Simulation summary

With GGA-PBE, we obtain for a Pt2 Sr1(0001) slab (P6/mmm, hexagonal) a work function of 1.90 eV.
With r²SCAN, we obtain for Ba2 H2 Te1 (I4/mmm, tetragonal) a V/N of 27.0 A^3/atom.